{"compound": "Si, doped with 10^20.4 cm⁻³ Ga, grown at 1200 °C", "method": "r²SCAN", "log10 of the holes per cm³": 20.40, "log10 of the solubility per cm³": 20.51, "supersaturation [eV]": -0.0676}